Within r²SCAN+rVV10//rev-vdW-DF2, the reaction Mo(CH2CHCHCH2)3* + O* → Mo(CH2CHCHCH2)2(CH2CHCCH2)* + OH* on Mo(110) (remark: the same calculation in rev-vdW-DF2 missed its lab check; the barrier may be far too high, as the path may not begin at the reactant's lowest pose) is found to have an E_act vs. separately adsorbed reactants of 2.49 eV. Within optB88-vdW//rev-vdW-DF2, the step Ir(CH2CHCH2)3* + O* → Ir(CH2CHCH2)2(CH2CHCH)* + OH* on Ir(111) with a preadsorbed O coverage of 7.4 nm⁻² (lateral cell area: 1.61 nm²) (remark: the same calculation in rev-vdW-DF2 missed its lab check on clean surfaces' barriers; the barrier may be far too high, as the path may not begin at the reactant's lowest pose) is found to have an E_act vs. separately adsorbed reactants of 1.47 eV. the step Ru(CH2CHCHCH2)(CO)3* + O* → Ru(CO)3* + CH2CHCHCH2O* on Ru(0001) with a preadsorbed O coverage of 10.1 nm⁻² (lateral cell area: 1.59 nm²) was studied in RPBE//rev-vdW-DF2 (remark: a ligand is bound by another atom than usual; the barrier may be too low, as DFT didn't follow the whole path; a lower path may have been missed; only an estimate, as no saddle converged), where its E_act vs. separately adsorbed reactants equals 1.65 eV. Within r²SCAN+rVV10//rev-vdW-DF2, the NH2 + O → NH + OH reaction with all species adsorbed on Rh(100) (remark: the same calculation in rev-vdW-DF2 missed its lab check; the barrier may be too low, as DFT didn't follow the whole path) is found to have an E_act vs. separately adsorbed reactants of 0.61 eV. Within RPBE//rev-vdW-DF2, the reaction Al(C2H5)3* + CuI* → Al(C2H5)3I* + Cu* on Al/Cu-terminated η2-CuAl(001) (axes b < c < a) (remark: only an estimate, as no saddle converged) is found to have an E_act vs. separately adsorbed reactants of 0.74 eV. cyclo[C(CHO)CHCHCHCH]* + O* → cyclo[C(CO)CHCHCHCH]* + OH* on Pt(111) was studied in RPBE//rev-vdW-DF2, where its E_act vs. separately adsorbed reactants equals 1.31 eV. the reaction of adsorbed Si3H8 with adsorbed Br to give adsorbed SiH3SiH2SiH2 and HBr on the Si-terminated hexagonal MoSi2(10-11) surface was studied in optB88-vdW//rev-vdW-DF2 (remark: the same calculation in rev-vdW-DF2 missed its lab check; the surface itself rearranges), where its E_act vs. separately adsorbed reactants equals 1.84 eV. the reaction Al(N(CH3)2)3* + ZrCl4* → Al(N(CH3)2)3Cl* + ZrCl3* on Al-terminated D023-ZrAl3(110) was studied in r²SCAN+rVV10//rev-vdW-DF2 (remark: the same calculation in rev-vdW-DF2 missed its lab check), where its E_act vs. separately adsorbed reactants equals 1.54 eV.